| Formula | Case | Theory | Remark | Result |
|---|---|---|---|---|
| N on O's site near the interface of amorphous Al2O3 on amorphous InGa3Zn2O8 | 0.2 Å into the amorphous InGa3Zn2O8 from interface 1 | r²SCAN | one site in one model; the glass itself may hold the carrier; a nearby site is lower; a lower state of another sort isn't counted; includes a wider rearrangement of the stack; an unsure charge correction; the same calculation in HSE06 missed its lab check | defect level (+5/+4) above E_V of a-InGa₃Zn₂O₈ 0.02 eV; defect level (+4/+3) above E_V of a-InGa₃Zn₂O₈ 0.72 eV |
| substitutional W on an Ga site near the amorphous HfO₂/amorphous InGa₃Zn₂O₈ interface | at a depth of 0.9 Å in amorphous InGa₃Zn₂O₈ from interface 2, 4-fold coordinated by O | TASK | one site in one model; one charge is only metastable; the glass itself may hold the carrier; a charge may be bound only by the small cell | defect level (0/-1) above E_V of a-InGa₃Zn₂O₈ 3.53 eV |